Within ωB97M-V//ωB97X-D3(BJ), gas-phase HI activation by IrCl(CO)3 through oxidative addition to yield IrHClI(CO)3 is found to have a κ_Eck at 100 °C for the highest-lying TS of 1, a κ_Eck at 200 °C for the highest-lying TS of 1, a κ_Eck at 300 °C for the highest-lying TS of 1 and a κ_Eck at 400 °C for the highest-lying TS of 1.
the gas-phase protolysis SnH2Cl2 + H2 → SnH3Cl + HCl was studied in ωB97M-V//ωB97X-D3(BJ), where its κ_Eck at 100 °C for the highest-lying TS equals 2.1, its κ_Eck at 200 °C for the highest-lying TS equals 1.5, its κ_Eck at 300 °C for the highest-lying TS equals 1.3 and its κ_Eck at 400 °C for the highest-lying TS equals 1.2.
Within ωB97M-V//ωB97X-D3(BJ), NbCl5 + CH3C(O)OH → Nb(CH3C(O)O)Cl4 + HCl (protonolysis, gas phase) is found to have a κ_Eck at 100 °C for the highest-lying TS of 1, a κ_Eck at 200 °C for the highest-lying TS of 1, a κ_Eck at 300 °C for the highest-lying TS of 1 and a κ_Eck at 400 °C for the highest-lying TS of 1.
Sn(CH3)(OH)3 + H2O → Sn(OH)4 + CH4 (gas-phase protonolysis) was studied in ωB97M-V//ωB97X-D3(BJ), where its κ_Eck at 100 °C for the highest-lying TS equals 5.8, its κ_Eck at 200 °C for the highest-lying TS equals 2.6, its κ_Eck at 300 °C for the highest-lying TS equals 1.9 and its κ_Eck at 400 °C for the highest-lying TS equals 1.5.
the gas-phase abstraction Ru(cod)(CO)3 + Cl → Ru(cyclo[CH2CH2CHCHCH2CHCHCH])(CO)3 + HCl (cod: 1,5-cyclooctadiene) was studied in ωB97M-V//ωB97X-D3(BJ), where its κ_Eck at 100 °C for the highest-lying TS equals 1, its κ_Eck at 200 °C for the highest-lying TS equals 1, its κ_Eck at 300 °C for the highest-lying TS equals 1 and its κ_Eck at 400 °C for the highest-lying TS equals 1.
Within ωB97M-V//ωB97X-D3(BJ), the gas-phase reaction between GeH4 and CF3 yielding GeH3 and CHF3 by abstraction is found to have a κ_Eck at 100 °C for the highest-lying TS of 1.2, a κ_Eck at 200 °C for the highest-lying TS of 1.1, a κ_Eck at 300 °C for the highest-lying TS of 1.1 and a κ_Eck at 400 °C for the highest-lying TS of 1.
Within ωB97M-V//ωB97X-D3(BJ), the formation of CH3SiH(CH3)SiF2CH3 from SiH(CH3)3 and SiF2 via gas-phase insertion is found to have a κ_Eck at 100 °C for the highest-lying TS of 1.1, a κ_Eck at 200 °C for the highest-lying TS of 1.1, a κ_Eck at 300 °C for the highest-lying TS of 1 and a κ_Eck at 400 °C for the highest-lying TS of 1.
the gas-phase abstraction Mo((CH3)3CN)2Cl2 + H → Mo((CH3)3CN)2Cl + HCl was studied in ωB97M-V//ωB97X-D3(BJ), where its κ_Eck at 100 °C for the highest-lying TS equals 1, its κ_Eck at 200 °C for the highest-lying TS equals 1, its κ_Eck at 300 °C for the highest-lying TS equals 1 and its κ_Eck at 400 °C for the highest-lying TS equals 1.
the gas-phase reaction between Sn(CH3)4 and OH yielding Sn(CH2)(CH3)3 and H2O by abstraction was studied in ωB97M-V//ωB97X-D3(BJ), where its κ_Eck at 100 °C for the highest-lying TS equals 1.1, its κ_Eck at 200 °C for the highest-lying TS equals 1.1, its κ_Eck at 300 °C for the highest-lying TS equals 1.1 and its κ_Eck at 400 °C for the highest-lying TS equals 1.
the gas-phase ligand exchange Pt(acac)2 + SiCl4 → Pt(acac)Cl + SiCl3OC(CH3)(CHC(CH3)(O)) (acac: acetylacetonate) was studied in ωB97M-V//ωB97X-D3(BJ), where its κ_Eck at 100 °C for the highest-lying TS equals 1, its κ_Eck at 200 °C for the highest-lying TS equals 1, its κ_Eck at 300 °C for the highest-lying TS equals 1 and its κ_Eck at 400 °C for the highest-lying TS equals 1.